Calculated properties

Formula	Space group	Case	Functional	Result
NbNi2	#194	(10-10) slab, slab thickness = 4.1 Å	DFT (PBEsol)	DOS within ~0.2 eV of E_F 1.516 states/eV per atom
MgScRhPd	#216	(1 1 0) slab, slab thickness = 6.7 Å	optB86b-vdW	DOS within ~0.2 eV of E_F 0.509 states/eV per atom
RuCo4Ni	#38	(0 1 0) slab, slab thickness = 7.5 Å	DFT (PBEsol)	DOS within ~0.2 eV of E_F 1.361 states/eV per atom; spin polarisation near the Fermi level -39.74 %; highest spin moment of any atom 1.950 Bohr magnetons
PdAg3	-	(100)-oriented film, thickness ≈ 12 Å, indexed as {0001} in the underlying hexagonal cell, Zn substituted for the outermost Ag	HSE06 hybrid DFT	DOS within ~0.2 eV of E_F 0.311 states/eV per atom